DFT results

rev-vdW-DF2 gives Al(N(CH3)2)2F on Al-terminated Al3Ti(110) an intra-adsorbate Al–F bond length of 1.86 angstrom.

rev-vdW-DF2 predicts that Al(N(CH3)2)2F* on γ-TiAl(110) with Al termination has an intra-adsorbate Al–F bond length of 1.85 angstrom.

rev-vdW-DF2 gives Al(C2H5)2F adsorbed on Al/Rh-terminated RhAl(110) an intra-adsorbate Al–F bond length of 1.84 angstrom.

rev-vdW-DF2 gives AlH(CH3)F adsorbed on Al-terminated Al3Ta(110) an intra-adsorbate Al–F bond length of 1.87 angstrom and an intra-adsorbate Al–H bond length of 1.81 angstrom.